vdW-DF3-opt2 run on CsAuCdTe2 in Cmme finished: formation energy = -0.55 eV atom⁻¹
PET-MAD-S 1.6+D3(BJ) (machine-learned potential) run on Ga2Al4P3Bi3 in P-4m2, No. 115 finished: formation energy = -0.19 eV atom⁻¹
MS1 run on HfS in P63mc, No. 186 finished: formation energy = -1.00 eV atom⁻¹
LDA run on CsRbS2 in Imm2, No. 44 (remark: doubtful: it includes the strain energy of another functional's geometry) finished: formation energy = -1.03 eV atom⁻¹
HSE06 run on Sr2AlNbO6 in P4/mmm, No. 123 finished: formation energy = -3.10 eV atom⁻¹
r²SCAN run on TiRuNiZn in Pmmm, No. 47 finished: formation energy = -0.47 eV atom⁻¹
HSE06 run on AlNb2GaSb2 in P-4m2 finished: formation energy = -0.34 eV atom⁻¹
r²SCAN run on MgCu6In in P-6m2, No. 187 finished: formation energy = -0.02 eV atom⁻¹
PET-OMat-S (machine-learned potential) run on CdMgZn2Te4 in I-4, No. 82 finished: formation energy = -0.57 eV atom⁻¹
r²SCAN run on BaSn2S3 in C2/c, No. 15 finished: formation energy = -1.14 eV atom⁻¹
PET-OMat-S (machine-learned potential) run on CdHfN2 in I41/amd, No. 141 finished: formation energy = -0.76 eV atom⁻¹
HSE06 run on Zr6Ge2Al in P-62m (remark: doubtful: it includes the strain energy of another functional's geometry) finished: formation energy = -0.63 eV atom⁻¹